Computed values

## Ge2STe (space group R3m), +1.5% biaxial strain in the (10-10) plane
PBE results
computed direct band gap: 0.658 eV

## ZrSiO₄ (space group P6₃mc, no. 186)
PBEsol results
computed direct band gap: 5.048 eV

## cubic perovskite YAlO₃ (space group Pm3̄m, no. 221), under 5 GPa
WC results
computed direct band gap: 3.436 eV

## CdI2-type HfS₂, -3% isotropic strain within the (0001) plane
PBE results
computed direct band gap: 1.503 eV